formula  system  functional  remark  Bader charge of the Si atom in charge state +2 [e]  Bader charge of the Si atom in charge state +1 [e]
rhombohedral BaTiO3  substitutional Si impurity at the Ti site  DFT-r2SCAN  this charge state isn't settled  3.32  3.30